Calculated properties

[DD-RSH-CAM] cristobalite-like germanium(IV) selenide [I-42d], Cu(Ge) center: closest copper–selenium distance, charge state -2 = 2.44 Å, off-center distance of the Cu dopant, charge state -2 = 0.01 Å